Simulation summary

A vacancy on the zinc sublattice in Ga2ZnSe4 (space group P-42m) was studied in r²SCAN with HSE06 band edges, where its trap level Et − Ev (2+/+) equals 0.41 eV, its trap depth Ec − Et (2+/+) equals 1.77 eV, its trap level Et − Ev (+/0) equals 0.60 eV, its trap depth Ec − Et (+/0) equals 1.58 eV, its trap level Et − Ev (-/2-) equals 1.43 eV and its trap depth Ec − Et (-/2-) equals 0.74 eV. Within r²SCAN with HSE06 band edges, a native oxygen interstitial in MoLiRbO4 (space group Cc) (in the growth that favours it most) is found to have an E_form (EF at midgap) of 2.14 eV. C2H5IN6PbS (space group P21/c) was studied in HSE, where its theoretical 1L band gap equals 3.90 eV. The (001) surface of BaIn2Se4 (space group Fddd) (ending in half a plane of Ba over Se) was studied in r²SCAN+rVV10, where its average surface energy of the two slab faces equals 0.52 J/m^2 and its isotropic part of the mean tensile surface stress equals -0.1 N/m.